DFT results

At the DD-r²SCAN level, a gallium dopant on a titanium site in rutile titanium(IV) oxide (spin magnetic moments of 1 and 0 μB in charge states 0 and -1, respectively) (remark: depends on the cell's size; the host also self-traps holes; from an extrapolated curve; such barriers missed their lab check, and real ones can be far lower) shows a classical capture barrier from the configuration-coordinate curves (hole capture at charge -1) of 0.15 eV and a Marcus capture barrier (hole capture at charge -1) of 0.16 eV.

According to r²SCAN, Be on Ga's site next to Mg on Ga's site in wurtzite GaN (P63mc) (net spin 1 μB at charge +1 and 0 μB at charge 0) (remark: one charge is never the lowest (negative U); the spin is unsure; one charge would lose its carrier to a band; such barriers missed their lab check, and real ones can be far lower) has a classical capture barrier from the configuration-coordinate curves (electron capture at charge +1) of 0.60 eV.

According to HSE06, Ta on Hf's site next to interstitial H in HfZrO4 (Pc) (net spin 0 μB at charge +2 and 1 μB at charge +1) (remark: one charge is never the lowest (negative U); the pair isn't bound at some charges; from an extrapolated curve; such barriers missed their lab check, and real ones can be far lower) has a classical capture barrier from the configuration-coordinate curves (electron capture at charge +2) of 0.03 eV.

At the HISS level, a vacancy of O next to a vacancy of O in α-quartz SiO2 (P3221) (net spin 0 μB at charge +2 and 1 μB at charge +1) (remark: one charge is never the lowest (negative U); an unsure charge correction; the carrier changes its orbital on the way; such barriers missed their lab check, and real ones can be far lower) shows a classical capture barrier from the configuration-coordinate curves (hole capture at charge +1) of 1.50 eV and a Marcus capture barrier (hole capture at charge +1) of 0.89 eV.

At the HISS level, an antimony dopant on a lanthanum site in A-lanthanum sesquioxide (M_tot = 0 μ_B at q = +2, M_tot = 1 μ_B at q = +1, metastable state at q = +1) (remark: one charge is never the lowest (negative U); one vibration describes it poorly; such barriers missed their lab check, and real ones can be far lower) shows a classical capture barrier from the configuration-coordinate curves (electron capture at charge +2) of 0.01 eV and a Marcus capture barrier (electron capture at charge +2) of 0.02 eV.

According to DD-r²SCAN, a complex of a gallium-site vacancy and a calcium dopant on a gallium site in beta-gallium sesquioxide (on a 4-coordinated Ga (⟨Ga–O⟩ = 1.84 Å) and a 6-coordinated Ga (⟨Ga–O⟩ = 2.00 Å), M = 2 μB (q = +2) and 1 μB (q = +1), metastable structure at q = +2, +1) (remark: one charge is never the lowest (negative U); the same atoms are lower as another defect; may be a broken-symmetry spin state; the carrier's state changes on the way, so the curve is extrapolated; from an extrapolated curve; such barriers missed their lab check, and real ones can be far lower) has a classical capture barrier from the configuration-coordinate curves (electron capture at charge +2) of 1.77 eV and a Marcus capture barrier (electron capture at charge +2) of 2.28 eV.

At the r²SCAN level, antisite aluminum on the nitrogen sublattice in aluminium nitride (spin magnetic moments of 2 and 3 μB in charge states +2 and +1, respectively) (remark: such barriers missed their lab check, and real ones can be far lower) shows a classical capture barrier from the configuration-coordinate curves (electron capture at charge +2) of 1.22 eV, a Marcus capture barrier (electron capture at charge +2) of 0.54 eV and a Marcus capture barrier (hole capture at charge +1) of 0.24 eV.

According to HISS, a complex of the hydrogen interstitial and a silicon dopant on a zinc site in zinc monoxide (spin magnetic moments of 1 and 0 μB in charge states +2 and +1, respectively) (remark: one charge is never the lowest (negative U); the pair isn't bound at some charges; such barriers missed their lab check, and real ones can be far lower) has a classical capture barrier from the configuration-coordinate curves (electron capture at charge +2) of 0.03 eV, a Marcus capture barrier (electron capture at charge +2) of 0.01 eV, a classical capture barrier from the configuration-coordinate curves (hole capture at charge +1) of 0.00 eV and a Marcus capture barrier (hole capture at charge +1) of 0.00 eV.

At the r²SCAN level, a fluorine dopant on an oxygen site in theta-aluminum(III) oxide (3-fold Al-coordinated O site, mean distance 1.79 Å, total magnetic moment 1 μB for q = 0 and 0 μB for q = -1, metastable configuration for q = -1) (remark: one charge is never the lowest (negative U); such barriers missed their lab check, and real ones can be far lower) shows a classical capture barrier from the configuration-coordinate curves (electron capture at charge 0) of 0.25 eV, a Marcus capture barrier (electron capture at charge 0) of 0.23 eV, a classical capture barrier from the configuration-coordinate curves (hole capture at charge -1) of 1.92 eV and a Marcus capture barrier (hole capture at charge -1) of 1.94 eV.

At the HSE06 level, a rhodium dopant on a gallium site in CuAu-I ordered As2GaIn (P-4m2) (spin magnetic moments of 1 and 2 μB in charge states +1 and 0, respectively) (remark: the spin is unsure; such barriers missed their lab check, and real ones can be far lower) shows a classical capture barrier from the configuration-coordinate curves (electron capture at charge +1) of 0.11 eV, a Marcus capture barrier (electron capture at charge +1) of 0.11 eV and a Marcus capture barrier (hole capture at charge 0) of 0.02 eV.

At the DD-r²SCAN level, a complex of the fluorine interstitial and antisite silicon on the carbon sublattice in 4H-carborundum (at the h site of C, total magnetic moment 0 μ_B for q = +1 and 1 μ_B for q = 0, metastable configuration for q = +1) (remark: one charge is never the lowest (negative U); the carrier changes its orbital on the way; one vibration describes it poorly; from an extrapolated curve; such barriers missed their lab check, and real ones can be far lower) shows a classical capture barrier from the configuration-coordinate curves (electron capture at charge +1) of 0.09 eV, a Marcus capture barrier (electron capture at charge +1) of 0.02 eV and a Marcus capture barrier (hole capture at charge 0) of 0.00 eV.

According to HISS, a complex of the copper interstitial and a lanthanum dopant on a hafnium site in monoclinic hafnium(IV) oxide (P21/c) (M_tot = 0 μ_B at q = +2, M_tot = 1 μ_B at q = +1, metastable state at q = +1) (remark: the host also self-traps holes; such barriers missed their lab check, and real ones can be far lower) has a classical capture barrier from the configuration-coordinate curves (hole capture at charge +1) of 0.00 eV and a Marcus capture barrier (hole capture at charge +1) of 0.00 eV.